First-principles data

Q: What does r2SCAN with a full core hole give for an O atom (neighbours Zn at 1.89 Å (which has 4 O), Zn at 1.95 Å (4 O), Zn at 1.97 Å (4 O), Zn at 2.07 Å (4 O); 3.86 Å from the defect) at an O vacancy (charge 0; the missing O was bonded to 2 In and 2 Zn; nearest metals In at 1.5 Å, Zn at 2.0 Å, In at 2.5 Å, Zn at 2.5 Å and Zn at 3.3 Å) in amorphous In-Zn oxide (In:Zn = 1:5) (1 eV broadening, energy scale calibrated to ZnO's measured peak) (remark: not checked against measurements; a learned potential made the glass; includes a lasting rearrangement of the glass)?
A: The O K-edge absorption cross section at the 1st of 2 peaks is 1.00 Mb and the O K-edge absorption cross section at the 2nd of 2 peaks is 0.49 Mb.

Task: estimate the r2SCAN with a full core hole result for an O atom (neighbours Zn at 1.91 Å (which has 4 O), Zn at 2.00 Å (4 O), Zn at 2.11 Å (4 O), In at 2.16 Å (6 O)) in amorphous InGaZnO_x (In/Ga/Zn molar ratio 1/1/4) (defect-free, melt-quenched sample 5, broadened by 1 eV, energy scale aligned to the experimental peak of ZnO) (remark: not checked against measurements; a learned potential made the glass).
Answer: σ_peak of the O K-edge absorption (single peak) 1.29 Mb

Q: What does LAK with a full core hole on r2SCAN geometries give for an O atom (neighbours Ga at 1.84 Å (which has 3 O), Zn at 1.98 Å (4 O), Zn at 2.01 Å (4 O), Zn at 2.26 Å (5 O); 2.86 Å from the defect) at an O vacancy (charge 0; the missing O was bonded to 2 Ga and 1 Zn; nearest metals Ga at 1.4 Å, Ga at 1.6 Å, Zn at 1.7 Å, Zn at 3.3 Å and Zn at 3.4 Å) in amorphous gallium zinc oxide with an atomic Ga:Zn ratio of 1:5 (broadening = 1 eV, energy calibrated to expt. ZnO peak) (remark: not checked against measurements; a learned potential made the glass)?
A: The O K-edge absorption cross section at the 1st of 2 peaks is 0.91 Mb and the O K-edge absorption cross section at the 2nd of 2 peaks is 1.06 Mb.

Task: estimate the r2SCAN with a full core hole result for an O atom (neighbours Zn at 1.92 Å (which has 4 O), In at 2.04 Å (4 O), In at 2.11 Å (5 O); 3.0 Å from the defect) at an O vacancy (charge 0; the missing O was bonded to 2 In and 1 Ga; nearest metals Ga at 1.6 Å, In at 1.8 Å, In at 2.4 Å, Ga at 3.4 Å and In at 3.6 Å) in low-density a-InGaZnO4 (ρ = 4.75 g/cm³) (broadening = 1 eV, energy calibrated to expt. ZnO peak) (remark: not checked against measurements; a learned potential made the glass).
Answer: O K-edge absorption cross section at the 1st of 3 peaks 0.94 Mb, O K-edge absorption cross section at the 2nd of 3 peaks 0.66 Mb and O K-edge absorption cross section at the 3rd of 3 peaks 0.39 Mb

Q: What does LAK with a full core hole on r2SCAN geometries give for an O atom (neighbours Ga at 1.89 Å (which has 4 O), Ga at 1.97 Å (4 O), In at 2.23 Å (6 O), In at 2.43 Å (5 O); 3.97 Å from the defect) at an O vacancy (charge +2; the missing O was bonded to 2 In and 2 Ga; nearest metals Ga at 2.0 Å, Ga at 2.1 Å, In at 2.6 Å, In at 2.7 Å and In at 3.6 Å) in amorphous indium gallium oxide with an atomic In:Ga ratio of 3:1 (broadening = 1 eV, energy calibrated to expt. ZnO peak) (remark: not checked against measurements; a learned potential made the glass)?
A: The O K-edge absorption cross section at the 1st of 2 peaks is 1.31 Mb and the O K-edge absorption cross section at the 2nd of 2 peaks is 0.64 Mb.

Task: estimate the r2SCAN with a full core hole result for an O atom (neighbours Ga at 1.80 Å (which has 4 O), In at 2.14 Å (6 O), In at 2.14 Å (6 O)) in amorphous InGaZnO_x (In/Ga/Zn molar ratio 2/3/1) (defect-free, melt-quenched sample 6, broadened by 1 eV, energy scale aligned to the experimental peak of ZnO) (remark: not checked against measurements; a learned potential made the glass).
Answer: O K-edge absorption cross section at the 1st of 2 peaks 1.16 Mb and O K-edge absorption cross section at the 2nd of 2 peaks 0.86 Mb

Q: What does r2SCAN with half a core hole give for an O atom (neighbours Ga at 1.92 Å (which has 5 O), In at 2.13 Å (6 O), In at 2.14 Å (6 O), In at 2.38 Å (6 O)) in amorphous indium gallium oxide with an atomic In:Ga ratio of 1:2 (defect-free, melt-quenched sample 3, broadened by 1 eV, energy scale aligned to the experimental peak of ZnO) (remark: not checked against measurements; a learned potential made the glass)?
A: The O K-edge absorption cross section at the 1st of 3 peaks is 0.96 Mb, the O K-edge absorption cross section at the 2nd of 3 peaks is 0.70 Mb and the O K-edge absorption cross section at the 3rd of 3 peaks is 1.00 Mb.

Task: estimate the LAK with a full core hole on r2SCAN geometries result for an O atom (neighbours Ga at 1.88 Å (which has 5 O), Ga at 2.01 Å (5 O), Zn at 2.02 Å (4 O), Zn at 2.30 Å (4 O)) in amorphous Ga-Zn oxide (Ga:Zn = 5:1) (defect-free, quenched sample 5, 1 eV broadening, energy scale calibrated to ZnO's measured peak) (remark: not checked against measurements; a learned potential made the glass).
Answer: O K-edge absorption cross section at the 1st of 3 peaks 1.04 Mb, O K-edge absorption cross section at the 2nd of 3 peaks 0.93 Mb and O K-edge absorption cross section at the 3rd of 3 peaks 0.57 Mb